Computed values

crystal; space group; system; method; theoretical band gap [eV]
Hf2Zr2CN3; P3m1; pressure: 3 GPa; LDA; 0.00